Calculated properties

Within LDA, Mg2CdHf3N6 (P31m) is found to have a computed bandgap of 2.3 eV.

Be₂Ge₂PSbAs₂ (C2, no. 5) was studied in r2SCAN, where its bulk modulus equals 74 GPa.

Sb₂AsS₂ (C2/m, no. 12) was studied in r2SCAN+D3(BJ), where its electronic DOS in a window of about ±0.4 eV centered on the Fermi energy equals 0.016 states/eV per atom.

As measured, MgBi2O6 (P42/mnm) has a band gap of 1.8 eV (approximate, n-type conducting). Within HSE06, Mg-site In in MgBi₂O₆ (P4₂/mnm, no. 136) (dopant: In, 25%) is found to have a computed largest gap near E_F of 0.511 eV and a computed gap between the highest occupied and lowest unoccupied levels of 0.000 eV.